Compound	Symmetry	Theory	Result
cubic MgHfPtZn	F4̄3m, cubic	HSE12s	C44 80.16 GPa; Poisson's ratio (Voigt–Reuss–Hill average) 0.323; longitudinal wave speed c_L in a polycrystal 4.188 km/s; shear sound speed (polycrystalline) 2.143 km/s; θ_D^el 277.9 K
tetragonal ScGaAl₂N₄	P4̄2m, tetragonal	PET-MAD-S 1.6+D3(BJ) (machine-learned potential)	C44 126.3 GPa; Poisson's ratio (Voigt–Reuss–Hill average) 0.293; longitudinal wave speed c_L in a polycrystal 8.645 km/s; shear sound speed (polycrystalline) 4.677 km/s; θ_D^el 688.0 K
tetragonal Na₂CuSbS₄	I4̄2m, tetragonal	PET-OMAD-S (machine-learned potential)	C44 0.90 GPa; Poisson's ratio (Voigt–Reuss–Hill average) 0.424
ZnHg4Se4Te	I-4m2	Stillinger-Weber (force field)	C44 21.19 GPa; Poisson's ratio (Voigt–Reuss–Hill average) 0.345; longitudinal wave speed c_L in a polycrystal 3.088 km/s; shear sound speed (polycrystalline) 1.503 km/s; θ_D^el 165.7 K
trigonal NaLiMgTe₂	P3m1, trigonal	PET-OMat-S (machine-learned potential)	C44 7.95 GPa; Poisson's ratio (Voigt–Reuss–Hill average) 0.293; longitudinal wave speed c_L in a polycrystal 3.221 km/s; shear sound speed (polycrystalline) 1.744 km/s; θ_D^el 189.2 K
tetragonal Au₂CdI₄	P4̄2m, tetragonal	PET-OMat-S (machine-learned potential)	C44 7.68 GPa; Poisson's ratio (Voigt–Reuss–Hill average) 0.335; longitudinal wave speed c_L in a polycrystal 1.889 km/s; shear sound speed (polycrystalline) 0.940 km/s; θ_D^el 92.68 K
tetragonal Ta₅Rh₂	I4/mmm, tetragonal	SevenNet-0 (machine-learned potential)	C44 33.20 GPa; Poisson's ratio (Voigt–Reuss–Hill average) 0.445; longitudinal wave speed c_L in a polycrystal 3.986 km/s; shear sound speed (polycrystalline) 1.256 km/s; θ_D^el 164.6 K
Ti2WB2	P4/mbm	PET-MAD-S 1.6 (machine-learned potential)	C44 158.9 GPa; Poisson's ratio (Voigt–Reuss–Hill average) 0.204; longitudinal wave speed c_L in a polycrystal 6.876 km/s; shear sound speed (polycrystalline) 4.193 km/s; θ_D^el 610.2 K
MgCu2SnTe4	I-42m	DFT-PBEsol	C44 23.57 GPa; Poisson's ratio (Voigt–Reuss–Hill average) 0.338; longitudinal wave speed c_L in a polycrystal 3.635 km/s; shear sound speed (polycrystalline) 1.799 km/s; θ_D^el 194.9 K
rhombohedral CsKS	R3̄m, rhombohedral	PET-OMAD-S (machine-learned potential)	C44 9.58 GPa; Poisson's ratio (Voigt–Reuss–Hill average) 0.313; longitudinal wave speed c_L in a polycrystal 3.005 km/s; shear sound speed (polycrystalline) 1.569 km/s; θ_D^el 155.6 K
Ge9Sn5	R3m	PET-OMAD-S (machine-learned potential)	C44 22.00 GPa; Poisson's ratio (Voigt–Reuss–Hill average) 0.291; Vickers hardness (empirical model) 3.822 GPa; longitudinal wave speed c_L in a polycrystal 3.949 km/s; shear sound speed (polycrystalline) 2.145 km/s; θ_D^el 237.8 K
tetragonal TaVSi₂Sb₂	P4mm, tetragonal	PET-OMat-S (machine-learned potential)	C44 107.5 GPa; Poisson's ratio (Voigt–Reuss–Hill average) 0.207; longitudinal wave speed c_L in a polycrystal 5.665 km/s; shear sound speed (polycrystalline) 3.443 km/s; θ_D^el 435.9 K